Computed values

Within HSE06, BiInK2Cl6 [#146] (+3.38% [11-20]/[0001] shear strain) is found to have a calculated bandgap energy of 3.07 eV.